Computed values

C₃₂H₂₄N₂O₁₄Rh₂ [P1̄]
functional: r2SCAN+rVV10
Vzz(N): -7.53 ×10²¹ V/m²
N quadrupolar asymmetry parameter ηQ: 0.37
abs(CQ) for N: 3.72 MHz
highest N NQR frequency: 3.14 MHz
Vzz(Rh): -15.2 ×10²¹ V/m²
Rh quadrupolar asymmetry parameter ηQ: 0.35